DFT results

Q: What does DFT (r2SCAN) give for the Sn2BiSbSe5(0 1 0) surface (#8) (8.8 Å film)?
A: The mean distance to the nearest neighbour is 2.724 Å, the distance between the film's outermost nuclei is 5.823 Å and the shortest distance between two atoms is 2.528 Å.

Task: estimate the DFT (r2SCAN) result for the Ti4InSnC2(11-20) surface (#187) (6.2 Å film).
Answer: mean distance to the nearest neighbour 2.251 Å, distance between the film's outermost nuclei 5.009 Å and shortest distance between two atoms 1.989 Å

Task: estimate the DFT-PBEsol result for the (110) surface of Co2NiCu2 (I4mm) (3.5 Å film).
Answer: mean distance to the nearest neighbour 2.339 Å, distance between the film's outermost nuclei 1.777 Å and shortest distance between two atoms 2.222 Å

Q: What does DFT-PBEsol give for the PbSn2S2Se(1 0 0) surface (#36) (11.3 Å film)?
A: The mean distance to the nearest neighbour is 2.693 Å, the distance between the film's outermost nuclei is 9.883 Å and the shortest distance between two atoms is 2.583 Å.

Q: What does DFT (r2SCAN) give for the Sc3RhNi2(1 1 0) surface (#123) (8.9 Å film)?
A: The mean distance to the nearest neighbour is 2.614 Å, the distance between the film's outermost nuclei is 6.873 Å and the shortest distance between two atoms is 2.517 Å.

Q: What does hybrid DFT (HSE06) give for the Ca2PbBr6(10-11) surface (#162) (9.0 Å film)?
A: The mean distance to the nearest neighbour is 2.845 Å, the distance between the film's outermost nuclei is 8.062 Å and the shortest distance between two atoms is 2.772 Å.

Q: What does DFT-PBEsol give for the Ni2MnGa(1 0 0) surface (#139) (3.7 Å film)?
A: The mean distance to the nearest neighbour is 2.410 Å, the distance between the film's outermost nuclei is 2.230 Å and the shortest distance between two atoms is 2.407 Å.

Q: What does r2SCAN+D3(BJ) give for a nanosheet of ordered Hf0.5Zr0.5SSe (#6) (1 layer)?
A: The mean distance to the nearest neighbour is 2.591 Å, the height between the outermost atoms is 3.030 Å, the lattice constant a is 3.720 Å and the lattice constant b is 12.87 Å.

Task: estimate the DFT (r2SCAN) result for the (001) surface of BaPdIn (C2/m) (11.4 Å film).
Answer: mean distance to the nearest neighbour 2.800 Å, distance between the film's outermost nuclei 9.556 Å and shortest distance between two atoms 2.702 Å

Q: What does DFT (r2SCAN) give for the Co6PdNi(11-20) surface (#156) (3.8 Å film)?
A: The mean distance to the nearest neighbour is 2.359 Å, the distance between the film's outermost nuclei is 2.962 Å and the shortest distance between two atoms is 2.240 Å.

Q: What does DFT (r2SCAN) give for the (100) surface of LaIrGeN (P4/nmm) (8.1 Å film)?
A: The mean distance to the nearest neighbour is 2.147 Å, the distance between the film's outermost nuclei is 6.673 Å and the shortest distance between two atoms is 1.908 Å.

Task: estimate the DFT (r2SCAN) result for Ti3RhCo5Ir3 (P2/m) (remark: doubtful: two programs disagree under PBEsol).
Answer: mean distance to the nearest neighbour 2.576 Å, lattice constant a 5.257 Å, lattice constant c 8.298 Å and mean distance from Co to its 12 nearest neighbours 2.603 Å

Task: estimate the DFT-PBEsol result for the RuIrCo3(0 1 0) surface (#44) (5.3 Å film).
Answer: mean distance to the nearest neighbour 2.469 Å, distance between the film's outermost nuclei 3.530 Å and shortest distance between two atoms 2.442 Å

Q: What does DFT (r2SCAN) give for the (001) surface of HfPdSi (Pnma) (3.8 Å film)?
A: The mean distance to the nearest neighbour is 2.464 Å, the distance between the film's outermost nuclei is 2.163 Å and the shortest distance between two atoms is 2.357 Å.

Q: What does DFT (r2SCAN) give for the (11-20) surface of TiMoC (R3m) (7.5 Å film)?
A: The mean distance to the nearest neighbour is 2.042 Å, the distance between the film's outermost nuclei is 6.153 Å and the shortest distance between two atoms is 2.017 Å.

Task: estimate the rVV10 result for a nanosheet of Bi4Sb2S2Te7 (#1) (1 layer).
Answer: mean distance to the nearest neighbour 3.011 Å, height between the outermost atoms 7.626 Å, lattice constant a 4.316 Å and lattice constant b 22.52 Å